With optB88-vdW//rev-vdW-DF2, we obtain for MoOCl$_{3}$ on NH/Mo(110) at a precoverage of 10.7 NH/nm² (supercell area of 1.12 nm²) (remark: the same calculation in rev-vdW-DF2 missed its lab check on clean surfaces; the layer rearranges into a higher form than its reference, and a lower one may exist; it may split as it lands; an adsorbed state may be short-lived) a shift in adsorption energy vs. the clean surface (positive if weaker) of 2.45 eV. With RPBE//r²SCAN+rVV10, we obtain for the removal of one surface atom as RuI4(g) on initially bare Ru(10-10), after adsorbing 6.5 I per nm² (0.92 nm² cell) (remark: not checked against measurements; an upper bound; its electronic state is in doubt; r2SCAN+rVV10's magnetism here may be an artefact) a minimum removal energy over the sites sampled, any ligands coming from the surface of 6.71 eV.